## Co2InAg3Ru4 [Amm2], on the lattice of Co2InAg3Cu4
HISS results
theoretical E_gap: 0.00 eV

## Li2TlGaSe4 [Ama2, #40]
DFT (LDA) results
remark: doubtful: the gap is so narrow that the bands may be crossed or inverted
theoretical E_gap: 0.02 eV

## AgCuIn2S4 [I-42m, #121]
vdW-DF-cx results
theoretical E_gap: 0.00 eV

## Tl2GaAl2N5 [I-4m2, #119], in the In2GaAl2N5 lattice
hybrid DFT (HSE06) results
theoretical E_gap: 0.87 eV

## Y6As2SbBi3 [C2/m, #12], ε_[100] = -4.5%, uniaxial
DFT (r2SCAN) results
theoretical E_gap: 0.00 eV

## Cu2MoTe4 [I-42m, #121]
evGW0@r²SCAN results
theoretical E_gap: 1.02 eV

## C [C2/m, #12]
hybrid DFT (HSE06) results
theoretical E_gap: 4.90 eV
measured: C (diamond, Fd-3m): band gap 5.6 eV (300 K)

## La4Bi3Te [P2/c, #13]
MS-PBEl results
theoretical E_gap: 0.00 eV

## VPt3Se6Te2 [P3m1]
PBEsol+DMFT results
theoretical E_gap: 0.00 eV

## RbVS2O8 [C2/m, #12]
hybrid DFT (HSE06) results
theoretical E_gap: 2.80 eV

## CeRuAsO [P4/nmm]
hybrid DFT (HSE06) results
theoretical E_gap: 0.00 eV

## Fe2Co4AlGa [P4/nmm, #129]
DFT-PBEsol results
theoretical E_gap: 0.00 eV

## WMo2O8 [P-3m1], +1% biaxial strain in the (001) plane
PBEsol+DMFT results
theoretical E_gap: 0.00 eV

## TaV2Rh3Ni6 [C2/m, #12], (100) in-plane biaxial strain of +4.5%, no out-of-plane cell relaxation
HISS results
theoretical E_gap: 0.00 eV

## Cd3Zn2Se3Te2 [Cm, #8]
GW (G₀W₀@PBEsol) results
theoretical E_gap: 1.14 eV

## TaNb2MoCo8 [P3m1], at 2.5 GPa
HISS results
remark: doubtful: the cell isn't fully relaxed
theoretical E_gap: 0.00 eV